First-principles data

We ran HSE06 hybrid DFT on CdHgZn4Se6 [#156] and found that its calculated minimum vertical band gap is 1.163 eV.
We ran HSE06 hybrid DFT on Ba2AgO2I [#166] and found that its calculated minimum vertical band gap is 3.924 eV.
We ran PBEsol+D3 on lutetium oxide iodide [#129] (at the lattice parameters of LaOI) and found that its calculated minimum vertical band gap is 2.774 eV.
We ran HSE06 hybrid DFT on wurtz-kesterite CZSiS ((001) biaxial strain, ε = -0.75%) and found that its calculated minimum vertical band gap is 3.124 eV. When unstrained Cu2ZnSiS4 (wurtz-stannite, Pmn21) is measured, the smallest direct gap is 3.32 eV (300 K).
When Sn3Pb3S2Se4 [#5] ((010) biaxial strain, ε = -0.5%) is calculated with TPSSh (remark: doubtful: the run may have ended in a false, metastable or unconverged electronic or spin state), the calculated minimum vertical band gap is 0.193 eV.
We ran DD-r2SCANH on Ag2In2SeSTe2 [#1] and found that its calculated minimum vertical band gap is 1.218 eV.
When ScGaAl2N4 [#25] is calculated with DD-r2SCANH, the calculated minimum vertical band gap is 4.439 eV.
When YAlF6 [#225] ((001) biaxial strain, ε = -3%) is calculated with HISS, the calculated minimum vertical band gap is 10.82 eV, the elastic strain energy is 26.79 meV/atom and the mean biaxial stress (tension positive) is -9.852 GPa.